First-principles data

Crystal	Space group	Theory	Density [g/cc]	Cohesive energy E_c [eV per atom]
LiHf2Co2CuSn2	R3m, rhombohedral	r2SCAN	10.69	4.57